crystal, symmetry, case, theory, remark, result
ordered Ga0.75Al0.25N, R3m, under uniaxial strain of +0.8% in the [11-20] direction, PBEsol, without LO-TO splitting, highest optical phonon frequency at Γ 761 cm-1
strontium lead hafnium oxide (SrPbHf2O6), Imm2, -, AK13, -, average high-frequency dielectric constant 4.625; long-wavelength refractive index n∞ averaged over polarisation directions 2.151
scandium aluminum phosphide (ScAl4P5), I-4, -, GFN1-xTB (tight binding), -, second-order elastic constant C44 39.43 GPa; Poisson's ratio νH in the Hill approximation 0.323; longitudinal wave velocity of the polycrystalline aggregate 6.772 km/s; isotropic aggregate VS 3.465 km/s; Debye temperature from elastic constants 416.2 K
yttrium zirconium antimonide (YZrSb2), C2/m, -, r2SCAN, -, average DOS within approximately ±0.4 eV of the Fermi level 0.475 states/eV per atom
molybdenum germanide (Mo7Ge), Pm-3, -, PBEsol, -, compression modulus 260 GPa
KLaO2, R3m, -, PBEsol, -, minimum optical phonon frequency ω_min at the Γ point (imaginary modes negative) 67.26 cm-1; average high-frequency dielectric constant 3.737; long-wavelength refractive index n∞ averaged over polarisation directions 1.933; refractive index difference ne − no -0.198
TiZrGeSe6, R3, -, HSE06, doubtful: it includes the strain energy of another functional's geometry, enthalpy of formation -0.9 eV per atom
In4Ga2P3As3, P3m1, at p = 4 GPa, PBE0, -, V/N 24 Å³ per atom
Rb2Ca2SbBi, P4mm, under uniaxial strain of -3% in the [100] direction, HISS+SOC, -, calculated Eg (direct) 1.600 eV
V-Cr compound VCr3, Fm-3m, -, r2SCAN, -, average DOS within approximately ±0.2 eV of the Fermi level 0.521 states/eV per atom; mean Fermi velocity ⟨vF⟩ 5.452 10⁵ m/s; shear modulus (VRH average) 107.8 GPa; VRH Young's modulus 284.6 GPa; second-order elastic constant C11 502.8 GPa; second-order elastic constant C12 144.6 GPa
NiSiO3, R-3, "-2.25% uniaxial strain along [0001], other dimensions held", HSE06, -, calculated band gap 5.2 eV
CuPt-type PdAg, -, -, BLYP, -, average DOS within approximately ±0.4 eV of the Fermi level 0.494 states/eV per atom
titanium zinc germanide (Ti2ZnGe3), Amm2, under biaxial strain of +2% in the (100) plane, PBEsol, -, minimum optical phonon frequency ω_min at the Γ point (imaginary modes negative) 84.21 cm-1
cadmium antimonide (CdSb2), I4_122, -, PBEsol, -, V/N 31 Å³ per atom
TaGeAs, I4mm, -, HSE06, -, calculated band gap 0.0 eV
CdGaAsSe, R3m, -, r2SCAN, without LO-TO splitting, highest optical phonon frequency at Γ 245 cm-1
TiSeTe, P6_3mc, -, r2SCAN, -, average DOS within approximately ±0.2 eV of the Fermi level 0.388 states/eV per atom
NdSF, Cmme, -, HSE06, -, magnetic moment 0.0 μB/atom
Ti-Nb-Rh compound TiNb2Rh3, P4/mmm, -, SevenNet-l3i5 (machine-learned potential), without LO-TO splitting, highest optical phonon frequency at Γ 257 cm-1
B2AsSb, R3m, -, evGW0@r2SCAN, -, calculated Eg (direct) 2.261 eV
Cs2TeO4, I4/mmm, -, r2SCAN+D3(BJ), -, enthalpy of formation -1.5 eV per atom
Ga4BAs3Sb2, Cm, -, r2SCAN, -, enthalpy of formation -0.2 eV per atom
francium cesium chloride (FrCs3Cl4), Cmmm, -, PET-MAD-S 1.6 (machine-learned potential), -, V/N 43 Å³ per atom
YAsV2O8, I-4m2, -, HSE06, -, calculated Eg (direct) 4.213 eV; hole effective mass (harmonic mean over directions) 1.453 mₑ